Simulation summary

Gd2Rh3Si5 (No. 72) by PBE+U => heat of formation -1.0 eV/atom
InBP2 (R3m), +1% biaxial strain in the (0001) plane by PBE => average volume per atom 19 Å³/atom
cubic perovskite CsGeBr3 by AM05 => c44 10.36 GPa, Poisson's ratio (Hill) 0.258, vL (polycrystal) 3.081 km/s, speed of sound (shear waves, polycrystal) 1.760 km/s, θD from elastic constants 180.4 K
ordered Mg0.75Zn0.25O (No. 221) by GW (G₀W₀@PBE) => calculated Eg^dir 5.510 eV
CdCoO3 (P4/mmm), started as P4/mmm by PBE => density of states within about 0.4 eV of the Fermi energy 0.564 states/eV per atom, spin polarisation of the electronic states near the Fermi level -66.10 %, largest on-site spin moment 1.692 μ_B
V2CO (No. 166), at 6 GPa by r2SCAN => density of states at the Fermi level 0.470 states/eV per atom, average Fermi velocity 4.495 10⁵ m/s
Li3Bi (No. 194) by PET-MAD-S 1.6 (machine-learned potential) => average volume per atom 21 Å³/atom
ordered NbS1.5Se0.5 (No. 156) by PBE+D3(BJ) => compression modulus 54 GPa
BeVMn (Ama2), +1.5% biaxial strain in the (001) plane by CHGNet 0.3.0 (machine-learned potential) => average volume per atom 11 Å³/atom
K2CuFeH6 (No. 123) by PBE => calculated energy band gap 0.0 eV
K4SbTaO6 (No. 143) by MACE-MPA-0 (machine-learned potential) => average volume per atom 18 Å³/atom
RhPtPb4 (No. 97), +4.5% shear strain between [001] and [110] by PBE => density of states within about 0.2 eV of the Fermi energy 0.575 states/eV per atom, total energy per atom referenced to zero strain 2.480 meV/atom, shear stress τ 0.782 GPa